Simulation summary

| compound | symmetry | system | functional | remark | result |
|---|---|---|---|---|---|
| LaRhSi | P213 | (001) surface, 12.7 Å film | HSE12s+SOC | doubtful: it includes the strain energy of another functional's geometry | surface energy γ 1.44 J/m² |
| InAlSb2 | R3m | Cd substituting for Al, 1 in 7 | DFT (r2SCAN) | - | ΔE<sub>sub</sub> 0.62 eV |
| intermetallic CaZn<sub>2</sub>GaAl | Imm2 | (100) surface, 10.2 Å slab | DFT (PBEsol) | doubtful | DOS within ~0.2 eV of E<sub>F</sub> 0.407 states/eV per atom |
| Sr2ZrGeO6 | Fm-3m | Al substituting for Ge, 1 in 4 | DFT (PBEsol) | doubtful | total spin moment m<sub>s</sub> of the cell 0.282 μB; largest atomic spin magnetic moment 0.024 μB |
| intermetallic FeCo<sub>2</sub>Ni | P3m1 | - | MEAM (force field) | - | Voigt–Reuss–Hill shear modulus 79.20 GPa; Young's modulus (Voigt–Reuss–Hill average) 209.7 GPa; C11 313.3 GPa; C12 149.7 GPa; C13 131.5 GPa; C33 333.1 GPa |
| palladium silicide Pd<sub>8</sub>Si | I4/mmm | - | DFT (r2SCAN) | - | unit-cell parameter a 8.194 Å; cell length c 3.914 Å; crystal density 11.11 g/cm³; average distance from each atom to its closest neighbor 2.674 Å; avg. distance from Pd to its 12 NNs 2.749 Å |
| intermetallic WPt<sub>5</sub> | Cmmm | (010) surface, 5.9 Å slab | r2SCAN+SOC | - | work function Φ 5.12 eV |
| In<sub>5</sub>GaTeSe<sub>5</sub> | Cm | - | PET-MAD-S 1.6+D3(BJ) (machine-learned potential) | - | bulk modulus B<sub>0</sub> 27 GPa |
| fluorite-type PtAl<sub>2</sub> | - | chromium replacing aluminum, 1 out of 16 | PBEsol+DMFT | - | largest lasting magnetic moment of any d shell in the paramagnetic regime 4.019 μB; maximum short-time (τ = 0) d-shell moment 4.163 μB |
| Cu2ZnGeTe4 | I-42m | Co substituting for Cu, 1 in 8 | DFT (r2SCAN) | doubtful: the moment doesn't fit the electron count, so bands are partly filled on this k-mesh | total spin moment m<sub>s</sub> of the cell 2.371 μB; largest atomic spin magnetic moment 2.155 μB |
| hafnium iridium germanide HfIrGe | P6<sub>3</sub>mc | (11-20) surface, 10.6 Å slab | MS-B86bl | doubtful: it includes the strain energy of another functional's geometry | surface energy γ 1.49 J/m² |
| L21 CrCo<sub>2</sub>In | - | tin replacing indium, 1 out of 8 | DFT (r2SCAN) | - | DOS within ~0.4 eV of E<sub>F</sub> 0.992 states/eV per atom; spin polarisation in the vicinity of the Fermi level 20.27 %; total spin moment m<sub>s</sub> of the cell 28.85 μB; largest atomic spin magnetic moment 2.301 μB |